{"compound": "ordered MnPt₅As₀.₅P₀.₅", "space_group": "I4/mmm, no. 139", "method": "HSE06", "remark": "doubtful: it includes the strain energy of another functional's geometry", "energy relative to the composition-weighted average of MnPt₅P and MnPt₅As in their P4/mmm forms [meV/atom]": 5.106}